DFT results

Within r²SCAN+D3(BJ)-ATM, HgMoO4 (C2/c) is found to have a lowest zone-centre optic mode frequency (negative when imaginary) of 62.88 cm⁻¹, an average ε_∞ of 5.005 and an orientationally averaged refractive index in the long-wavelength limit of 2.237.
CrTiSi₃C₅ (P3m1) (-0.5% biaxial strain parallel to (0001)) was studied in r²SCAN, where its lowest zone-centre optic mode frequency (negative when imaginary) equals 85.85 cm⁻¹.